First-principles data

BiSeI(010) slab (Pnma, No. 62), 8.5 Å film by HSE06@PBE => IP 6.46 eV; vs experiment: BiSeI (Pnma): ionisation energy = 6.3 eV (approximate, BiOI contamination on sample surface)